Simulation summary

Crystal & Space group & System & Method & Remark & ν$_{res}$, lowest resonant scattering frequency of phonons, sharp or broad, from phase shifts [THz] \\
\hline
zinc-blende GeSi & F-43m & Fe on Si's site, ordered model, charge -2, 4 unpaired electrons & HSE06 (partly with r²SCAN force constants) + T-matrix & not checked against measurements; leaves out scattering by the defect's spin or reorientation; the real, disordered material conducts heat much less well & 2.0 \\